Task: estimate the r2SCAN ΔSCF on r2SCAN+rVV10 geometries result for an N atom (in C6H18N3Zr; bonded to 2 C and Zr; one of 3 alike) of the adsorbed product of the step Ge-H* + Zr(NMe2)4 → Ge-Zr(NMe2)3* + HNMe2 on Ge(100)-(2×1) with the dangling bond of every dimer atom saturated by one H (coverage 0.78 per nm²) (remark: its lab check passed, but had no case like this; the product may have lower forms).
Answer: N 1s BE (vs. E_vac of the adsorbate-free surface, one-point calibration to experiment) 402.90 eV

Q: What does HSE06 ΔSCF on r2SCAN+rVV10 geometries give for an N atom (in C6H16HfN2; bonded to 2 C and Hf) of the adsorbed product of the step O-H* + O-Hf(NEtMe)3* → (O)2Hf(NEtMe)2* + HNEtMe (earlier: Hf(NEtMe)4 binds at O-H and loses NEtMe as HNEtMe) on monoclinic ZrO2(001) hydroxylated to 7.5 bridged OH groups/nm² (coverage 0.93 per nm²) (remark: its lab check passed, but had no case like this; the product may have lower forms)?
A: The N 1s BE (vs. E_vac of the adsorbate-free surface, one-point calibration to experiment) is 402.65 eV.

Task: estimate the r2SCAN ΔSCF on r2SCAN+rVV10 geometries result for an N atom (bonded to H and 2 C, and to Hf of the surface) of intact adsorbed HNEt2 on amorphous HfO2 with 6.7 OH per nm² (coverage 0.84 per nm²) (remark: its lab check passed, but had no case like this; one small patch, and a learned potential made the glass).
Answer: N 1s BE (vs. E_vac of the adsorbate-free surface, one-point calibration to experiment) 404.31 eV

Task: estimate the PBEsol ΔSCF on r2SCAN+rVV10 geometries result for an N atom (in H3N2; bonded to 2 H and N, and to Ga of the surface) of the adsorbed product of the step N2H4 → NHNH2* + H* (N2H4 dissociates at a bond to H) on GaAs(110) (clean surface) (coverage 0.74 per nm²) (remark: its lab check passed, but had no case like this; the product may have lower forms).
Answer: N 1s BE (vs. E_vac of the adsorbate-free surface, one-point calibration to experiment) 405.27 eV

Task: estimate the PBEsol ΔSCF on r2SCAN+rVV10 geometries result for a surface N atom (bonded to H and Si, and to Si of the adsorbate; donating an H bond to N; 0.1 Å below the adsorbate-free surface's top heavy atom) beside the adsorbed product of the step N-H* + SiH2Cl2 → N-SiH2Cl* + HCl on (NH2 + H)/Si(100)-(2×1) (one pair per dimer, all NH2 on one side of the row) (coverage 0.85 per nm²) (remark: its lab check passed, but had no case like this; the product may have lower forms).
Answer: N 1s BE (vs. E_vac of the adsorbate-free surface, one-point calibration to experiment) 402.09 eV

Task: estimate the PBEsol ΔSCF on r2SCAN+rVV10 geometries result for an N atom (bonded to 2 C and Si, and to Al of the surface; one of 2 alike) of intact adsorbed SiH2(NMe2)2 on clean α-Al2O3(0001) (coverage 0.73 per nm²) (remark: its lab check passed, but had no case like this; partly dissociated, with a bond stretched by over 18%; a bond of the surface opens).
Answer: N 1s BE (vs. E_vac of the adsorbate-free surface, one-point calibration to experiment) 403.91 eV

Task: estimate the HSE06 ΔSCF on r2SCAN+rVV10 geometries result for a surface N atom (bonded to 2 H and Si, and to Zr of the adsorbate; level with the adsorbate-free surface's top heavy atom; one of 2 alike) beside intact adsorbed ZrCl4 on a-Si2N2O whose surface holds 1.7 NH2, 3.4 OH and 3.4 NH per nm² (coverage 0.85 per nm²) (remark: its lab check passed, but had no case like this; one small patch, and a learned potential made the glass; the surface is metastable, as it has a lower form).
Answer: N 1s BE (vs. E_vac of the adsorbate-free surface, one-point calibration to experiment) 404.42 eV and N 1s chemical shift referenced to the substrate's own N 1s line 2.15 eV

Task: estimate the r2SCAN ΔSCF on r2SCAN+rVV10 geometries result for an N atom (in C8H24N4Ta; bonded to 2 C and Ta) of the adsorbed product of the step Ta(NMe2)5 → Ta(NMe2)4* + NMe2* on bare anatase TiO2(101) (coverage 0.86 per nm²) (remark: its lab check passed, but had no case like this; the product may have lower forms).
Answer: N 1s BE (vs. E_vac of the adsorbate-free surface, one-point calibration to experiment) 403.93 eV

Q: What does HSE06 ΔSCF on r2SCAN+rVV10 geometries give for an N atom (in H3N2; bonded to H and N, and to 2 Zn of the surface) of the adsorbed product of the step OH* + N2H4 → NHNH2* + H2O on hydroxyl-covered wurtzite-type ZnO(0001) bearing 5.6 bridge-bonded OH groups per square nanometer (coverage 0.92 per nm²) (remark: the slab has an unscreened polarization field; the slab's own field lowers the top's lines by roughly 0.2 eV against the substrate's; the product may have lower forms)?
A: The N 1s BE (vs. E_vac of the adsorbate-free surface, one-point calibration to experiment) is 402.13 eV.

Task: estimate the PBEsol ΔSCF on r2SCAN+rVV10 geometries result for a surface N atom (bonded to 3 Al, and to Hf of the adsorbate; level with the adsorbate-free surface's top heavy atom) beside intact adsorbed Hf(NMe2)4 on bare AlN(10-10) (coverage 0.59 per nm²) (remark: its lab check passed, but had no case like this; partly dissociated, with a bond stretched by over 18%).
Answer: N 1s BE (vs. E_vac of the adsorbate-free surface, one-point calibration to experiment) 401.14 eV and N 1s chemical shift referenced to the substrate's own N 1s line -0.21 eV

Task: estimate the PBEsol ΔSCF on r2SCAN geometries result for an N atom (bonded to 5 Ti at 2.05 to 2.15 Å and 1 Al at 2.32 Å; bonded to the added Al; in the electrode's outer plane) at Al on Zr's site (2.4 Å into the monoclinic ZrO2(010) from the electrode's outer plane) in a stack of m-phase ZrO2(010) film between TiN(001) contacts (remark: atoms' shifts narrowly missed their lab check; one small model of the interface; the stack has a lower, rebuilt form; includes a wider rearrangement of the stack; the stack's own moments are left out).
Answer: Fermi-level-referenced N 1s binding energy (calibrated with one measured line) 397.06 eV, N 1s XPS chemical shift from the mean line of the electrode interior in the defect-free stack -0.20 eV, N 1s core-level shift in the initial-state approximation, relative to the average for atoms inside the electrode in the absence of the defect -0.27 eV and final-state (FS) part of the nitrogen 1s photoemission shift from the average line inside the electrode before the defect is introduced 0.07 eV

Q: What does HSE06 ΔSCF on r2SCAN+rVV10 geometries give for an N atom (in C7H11NZr; bonded to 2 C and Zr; accepting an H bond from O) of the adsorbed product of the step O-H* + O-Zr(C5H5)(NMe2)2* → (O)2Zr(C5H5)(NMe2)* + HNMe2 (earlier: ZrCp(NMe2)3 binds at O-H and loses NMe2 as HNMe2) on hydroxylated (0001) slab of hexagonal La2O3 (OH coverage: 10.0 nm⁻²) (coverage 0.83 per nm²) (remark: its lab check passed, but had no case like this; one of several forms of this termination; the surface is metastable, as it has a lower form; the product may have lower forms; a little less sure, as it converged slowly)?
A: The N 1s BE (vs. E_vac of the adsorbate-free surface, one-point calibration to experiment) is 401.01 eV.

Task: estimate the PBEsol ΔSCF on r2SCAN+rVV10 geometries result for a surface N atom (bonded to 3 Si, and to Si of the adsorbate; 1.5 Å below the adsorbate-free surface's top heavy atom) beside reacted Si2Cl6 (split into Cl4Si2 (on N and Si) and 2 × Cl (on Si)) on beta-Si3N4 (0001) (clean surface) (coverage 0.67 per nm²) (remark: its lab check passed, but had no case like this; the surface is metastable, as it has a lower form; other products may be lower).
Answer: N 1s BE (vs. E_vac of the adsorbate-free surface, one-point calibration to experiment) 404.02 eV and N 1s chemical shift referenced to the substrate's own N 1s line 1.21 eV

Q: What does RPBE ΔSCF on r2SCAN+rVV10 geometries give for an N atom (in H3N2; bonded to H and N, and to 2 Cu of the surface) of the adsorbed product of the step N2H4 → NHNH2* + H* (N2H4 dissociates at a bond to H) on bare (111)-oriented copper surface (coverage 1.14 per nm²) (remark: the product may have lower forms)?
A: The N 1s BE (vs. EF, one-point calibration to experiment) is 398.64 eV.

Q: What does HSE06 ΔSCF on r2SCAN+rVV10 geometries give for an N atom (in C6H20AlN3; bonded to H, 2 C and Al; donating an H bond to O; N-C 1.48 to 1.49 Å, N-Al 1.98 Å) of reacted Al(NMe2)3 (turned into C6H20AlN3 (with H2 from the slab, on O)) on α-quartz SiO2(0001) with a geminal silanol surface concentration of 9.7 × 10¹⁴ cm⁻² (coverage 0.70 per nm²) (remark: its lab check passed, but had no case like this; other products may be lower)?
A: The N 1s BE (vs. E_vac of the adsorbate-free surface, one-point calibration to experiment) is 407.22 eV.

Q: What does r2SCAN ΔSCF on r2SCAN+rVV10 geometries give for an N atom (bonded to 2 C and Hf, and to Si of the surface; one of 2 alike) of intact adsorbed Hf(NMe2)4 on NiSi(010) (clean surface, Pnma indexing, b = shortest axis) (coverage 0.44 per nm²) (remark: its lab check passed, but had no case like this; the thin slab distorts; the surface is metastable, as it has a lower form; partly dissociated, with a bond stretched by over 18%)?
A: The N 1s BE (vs. EF, one-point calibration to experiment) is 399.05 eV.

Task: estimate the r2SCAN ΔSCF on r2SCAN+rVV10 geometries result for an N atom (bonded to 2 C and Si, and to Mo of the surface) of intact adsorbed SiH3(NEt2) on bare (110)-oriented molybdenum surface (coverage 0.89 per nm²) (remark: its lab check passed, but had no case like this; at best metastable, as a reacted form is lower).
Answer: N 1s BE (vs. EF, one-point calibration to experiment) 398.67 eV

Task: estimate the PBEsol ΔSCF on r2SCAN+rVV10 geometries result for an N atom (in NH; bonded to H, and to 3 Pt of the surface) of the adsorbed product of the step NH2* → NH* + H* (earlier: NH2 is adsorbed alone) on bare (111)-oriented platinum surface (coverage 0.94 per nm²) (remark: the program warned about the relaxation's electronic state; the product may have lower forms).
Answer: N 1s BE (vs. EF, one-point calibration to experiment) 398.30 eV

Task: estimate the r2SCAN ΔSCF on r2SCAN+rVV10 geometries result for an N atom (in FN; bonded to F, and to Si and Ge of the surface) of reacted NF3 (split into FN (on Ge and Si), F (on Si) and F (on Ge)) on Si0.5Ge0.5(100)(2×1) surface with one chlorine atom bonded to each end of every dimer (coverage 0.82 per nm²) (remark: one random arrangement of the alloy; other products may be lower; less sure, as electrons probably drifted into a level that the hole pulls down).
Answer: N 1s BE (vs. E_vac of the adsorbate-free surface, one-point calibration to experiment) 404.75 eV

Q: What does RPBE ΔSCF on r2SCAN+rVV10 geometries give for an N atom (in a molecule with no bond to the surface; bonded to 2 H and C) of intact adsorbed aniline on H-covered Ru(0001) (θ = 1 ML, fcc sites) (coverage 0.99 per nm²) (remark: its lab check passed, but had no case like this)?
A: The N 1s BE (vs. EF, one-point calibration to experiment) is 399.03 eV.

Q: What does RPBE ΔSCF on r2SCAN+rVV10 geometries give for a surface N atom (bonded to H and 3 Ti, and to Hf of the adsorbate; donating an H bond to Cl; 0.1 Å above the adsorbate-free surface's top heavy atom; one of 2 alike) beside intact adsorbed HfCl4 on (111) face of TiN with NH filling all positions of the missing next nitrogen layer (coverage 1.08 per nm²) (remark: its lab check passed, but had no case like this; an idealized termination)?
A: The N 1s BE (vs. EF, one-point calibration to experiment) is 396.88 eV and the N 1s chemical shift referenced to the substrate's own N 1s line is -0.34 eV.

Task: estimate the r2SCAN ΔSCF on r2SCAN+rVV10 geometries result for an N atom (in C2H6N; bonded to 2 C, and to 2 Ir of the surface) of the adsorbed product of the step Ti(NMe2)4 → Ti(NMe2)3* + NMe2* on bare (111)-oriented iridium surface (coverage 0.98 per nm²) (remark: its lab check passed, but had no case like this; the product may have lower forms).
Answer: N 1s BE (vs. EF, one-point calibration to experiment) 398.65 eV

Task: estimate the r2SCAN ΔSCF on r2SCAN+rVV10 geometries result for an N atom (in C4H13N2OZr; bonded to 2 C and Zr, and to Ga of the surface) of the adsorbed product of the step O-Zr(NMe2)3* + H2O → O-Zr(NMe2)2(OH)* + HNMe2 (earlier: Zr(NMe2)4 binds at O-H and loses NMe2 as HNMe2) on amorphous InGaZnO4 surface with OH at an areal density of 6.9 nm⁻² (coverage 0.86 per nm²) (remark: its lab check passed, but had no case like this; one small patch, and a learned potential made the glass; the surface is metastable, as it has a lower form; the product may have lower forms).
Answer: N 1s BE (vs. E_vac of the adsorbate-free surface, one-point calibration to experiment) 403.51 eV

Task: estimate the HSE06 ΔSCF on r2SCAN+rVV10 geometries result for a surface N atom (bonded to 3 Ga, and to C of the adsorbate; level with the adsorbate-free surface's top heavy atom) beside intact adsorbed RuCp2 on bare GaN(10-10) (coverage 1.01 per nm²) (remark: its lab check passed, but had no case like this; partly dissociated, with a bond stretched by over 18%).
Answer: N 1s BE (vs. E_vac of the adsorbate-free surface, one-point calibration to experiment) 402.21 eV and N 1s chemical shift referenced to the substrate's own N 1s line 0.42 eV